compound; space group; system; method; remark; result
GaP (In knock-on, strain +1.5%); -; -; VASP (LDA); -; "displacement threshold 11.9 eV; least electron energy that displaces 438 keV; energy of the Frenkel pair 5.81 eV; pair's relaxation volume -0.718 Å³"
sample of GaAs grown at 900 °C (anion share 0.77) with 10^20.7 Be and 10^18.2 Te dopant atoms per cubic centimeter; -; -; VASP (PBEsol); -; "log10 of the holes per cm³ 20.70; log10 of the solubility per cm³ 20.84; supersaturation -0.110 eV"
CaAlTeI3; P21/m; (001) surface; r²SCAN+rVV10; -; ionization energy 6.1 eV
Ba2PtH6; Cmce; -; r2SCAN meta-GGA; -; energy of formation -0.7 eV/atom
Pt₆Pb₄P; P6̄m2, hexagonal; -; r2SCAN meta-GGA; -; "density 14.30 g/cm³; cohesive energy 4.64 eV/atom; states at Fermi level 0.424 per eV per atom"
GaSb doped to 10^19.33 cm⁻³ with zinc and grown at 700 °C with the anion chemical potential a fraction 1 of the way from the anion-poor to the anion-rich limit; -; -; VASP (PBEsol with hybrid band edges); -; "log10 of the holes per cm³ 19.33; log10 of the compensating charge per cm³ 16.58; supersaturation -0.615 eV"
MoTe₂ doped to 10^20.46 cm⁻³ with niobium and grown at 800 °C with the anion chemical potential a fraction 0.4 of the way from the anion-poor to the anion-rich limit; -; -; our DFT code (r²SCAN); an upper limit; log10 of the compensating charge per cm³ 12
LiSnBr₃; R3c, rhombohedral; -; r²SCAN+rVV10; -; net moment 0.0 μB/atom
Si: the Si(001) surface with 2 O and 4 H added, and 2 Si removed, structure 1caa3c; -; -; r2SCAN meta-GGA; -; energy from the start -6.55 eV
PtB (platinum monoboride); P6̄m2, hexagonal; -; r²SCAN+rVV10; -; energy of formation 0.1 eV/atom
TaO(PO₄) (tantalum oxide phosphate); C2/c, monoclinic; -; r2SCAN meta-GGA; -; energy of formation -2.8 eV/atom
Sc₂HfTe₅; C2/m, monoclinic; -; r²SCAN+rVV10; -; volume 31 Å³/atom